Simulation summary

r2SCAN+rVV10 gives KNaBi2 in No. 14 an energy width of the hyperbolic regime of 0.00 eV, a C* of 6, a CIE 1976 lightness (L*) of 71, a redness (a*) of 0.00, a yellowness (b*) of 6 and a solar absorption efficiency of a flat surface of 60 %.

r2SCAN+D4 gives S4N4 in No. 119 a net magnetization of 0.0 μ_B/atom.

r2SCAN+rVV10 gives LaYSiI2 in No. 12 a ρ of 5.19 g/cm^3, an energy relative to the most stable decomposition products of 101 meV atom⁻¹, an E_coh of 4.55 eV per atom and a Fermi-level density of states of 0.53 per eV per atom.

G0W0 with spin-orbit coupling gives Sr3H3I2Br in No. 25 a calculated bandgap of 5.3 eV.

a learned potential, harmonic, on a structure that the potential relaxed and DFT didn't gives Na3PO4 in Pnma a wavenumber of the lowest-lying q = 0 optical phonon computed with an ML potential (negative for an unstable mode) of 63 cm^-1, an ω_max(Γ) (MLIP, no LO-TO splitting) of 1109 cm^-1, a lowest phonon frequency at cell-doubling wavevectors from a machine-learning potential (negative if imaginary) of 48 cm^-1, a most negative phonon frequency (MLIP, 0 if no imaginary modes) of 0 cm^-1, a maximum phonon frequency (machine-learning potential) of 1134 cm^-1 and a mean phonon frequency ⟨ω⟩ (MLIP) of 392 cm^-1.

DFT-r2SCAN predicts that LiMgF3 in No. 33 has a formation energy per atom of -3.5 eV per atom.

DFT-r2SCAN predicts that Pb2ScSbO6 in No. 146 (temperature: 300, carriers: holes, doping: 19) has a fraction of hole scattering due to polar phonons in the pure crystal at 300 K of 89 %, an intrinsic hole–polar-phonon scattering rate at 300 K of 145.3 per ps, a hole deformation potential of 1.6 eV, an ε∞ (AMSET input) of 5.4, a static dielectric constant used in AMSET of 108.0 and an effective polar optical phonon energy ħω_po of 45 meV.

r2SCAN+rVV10 with independent particles and HSE06's gap, where absorption reaches 1 per μm gives SbOF3 in No. 2 (remark: 0.51 eV above the gap) an E(α = 1 μm⁻¹) of 4.93 eV.